Calculated properties

formula; space group; system; method; remark; initial-state E_B(defective) − E_B(pristine) for B 1s, averaged over 2 atoms 1.9 Å from the defect center [eV]; initial-state E_B(defective) − E_B(pristine) for B 1s, averaged over 2 atoms 2.7 Å from the defect center [eV]; initial-state B 1s core-level shift ΔE_B with respect to the perfect crystal for the atom at 3.0 Å from the defect centre [eV]; initial-state E_B(defective) − E_B(pristine) for B 1s, averaged over 2 atoms 3.3 Å from the defect center [eV]; initial-state E_B(defective) − E_B(pristine) for B 1s, averaged over 2 atoms 3.5 Å from the defect center [eV]
h-BN; #194; nearest-neighbor Mg_{B}–V_{N} pair, at the measured lattice, charge 0; DFT-r2SCAN; such values missed their lab check, which had only other elements; 0.91; -0.81; 0.56; -0.96; 0.48